DFT results

GaO [No. 71] by r2SCAN → bulk elastic modulus 112 GPa
TbNi2P2 [I4/mmm] by r2SCAN → bulk elastic modulus 158 GPa